Simulation summary

## NaAg2 in Fd-3m, (100)-oriented surface, half a layer of Ag termination above Na
r²SCAN results
work function Φ: 3.45 eV

## SrMg4Au in Pmma, (100)-oriented surface, Mg termination above Mg and Mg
r²SCAN results
work function Φ: 3.49 eV